r2SCAN gives Hf2ZnC in No. 63 an electronic density of states near the Fermi level (within about 0.2 eV) of 0.374 states/eV per atom.
r2SCAN predicts that HgTiPt6 in No. 123 has a calculated density of 18.68 g/cm³, a mean NN distance of 2.750 Å, a unit cell dimension a of 3.975 Å, a c-axis length of 7.982 Å and a mean bond length between the Hg site and its 12 nearest neighbours of 2.874 Å.
vdW-DF2 gives Ir2RhS8 in P-1 a volume of 18.9 Å^3/atom.
HSE06 predicts that stannite Cu2ZnSiTe4 in I-42m (+2.4% biaxial strain in the (001) plane, other dimensions held) has a mean NN distance of 2.603 Å, a distance from zinc to the closest atom in its first coordination shell of 2.743 Å and a longest Zn–X distance (X = first-shell neighbor) of 2.743 Å.
HSE06 predicts that AuPbBi in P3m1 (remark: doubtful: it includes the strain energy of another functional's geometry) has a formation energy from the elements of -0.01 eV per atom.
HSE06 predicts that Dy2RePt3Si4 in No. 115 has a calculated band gap of 0.00 eV.
r2SCAN predicts that half-Heusler MnPtSn in F-43m has a total magnetic moment per atom of 1.31 μB per atom. As measured, it has a saturation moment per atom of 1.17 μB (C1b).
PBEsol gives MgMnSi in No. 129 (+2.4% uniaxial deformation along [001]) an avg. transverse strain εT of -0.509 %.
HSE06 predicts that MgYPd5AsP in P4mm has an electronic density of states near the Fermi level (within about 0.2 eV) of 0.157 states/eV per atom.
PBEsol gives BaAs2O6 in C2/c (+0.75% uniaxial strain along [001]) a volume of 14.1 Å^3/atom.
HSE06 predicts that La2Ga2ZnCd in No. 164 (remark: doubtful: it includes the strain energy of another functional's geometry) has a formation energy from the elements of -0.58 eV per atom.
PET-MAD-S 1.6 (machine-learned potential) gives Ta8Pt in No. 139 a volume of 17.6 Å^3/atom.
PET-OMAD-S (machine-learned potential) predicts that MgPt4Zn3 in No. 139 has a bulk modulus B of 170 GPa.
PBEsol gives RhB2 in No. 59 an electronic density of states near the Fermi level (within about 0.2 eV) of 0.472 states/eV per atom.
LDA predicts that Hg2ZnSb2 in No. 156 (biaxial ε∥ = +0.5%, (0001) plane) has an electronic density of states near the Fermi level (within about 0.2 eV) of 0.438 states/eV per atom.
MACE-MPA-0 (machine-learned potential) gives C15 RbBi2 a bulk modulus B of 29 GPa.
HISS gives MnWB in No. 127 (at the lattice parameters of MoWB) a total magnetic moment per atom of 1.29 μB per atom.
HSE06 predicts that LuAgO2 in No. 194 (shear strain of +3.38% between the [0001] and [1-100] directions) has a mean NN distance of 2.111 Å, a distance from lutetium to the closest atom in its first coordination shell of 2.243 Å and a longest Lu–X distance (X = first-shell neighbor) of 2.244 Å.
r2SCAN gives Zr3NiO in Cmcm a longest Ni–X distance (X = first-shell neighbor) of 2.660 Å.
SevenNet-l3i5 (machine-learned potential) gives Co4PtNi4 in No. 139 an elastic stiffness c44 of 149.3 GPa, a Poisson's ratio (Hill) of 0.307, a polycrystalline longitudinal elastic wave velocity vl of 5.856 km s⁻¹, a vt (polycrystal) of 3.092 km s⁻¹ and a θD from elastic constants of 456.7 K.
MACE-MPA-0 (machine-learned potential) gives RhCu7 in No. 187 (at p = 10 GPa) a volume of 12.7 Å^3/atom.
rSCAN predicts that Sc6RuTe2 in No. 189 (-1.5% uniaxial deformation along [1-100]) (remark: doubtful: the cells may differ in a second way, such as a distortion that only some of them made, so their differences needn't come from the stated change) has an electronic density of states near the Fermi level (within about 0.2 eV) of 0.900 states/eV per atom.
r2SCAN gives HfZr2SiC4 in No. 156 a formation energy from the elements of -0.34 eV per atom.
r2SCAN predicts that MgNiSn2O6 in No. 146 (antiferromagnetic order between adjacent (10-11) planes) has a volume of 11.2 Å^3/atom.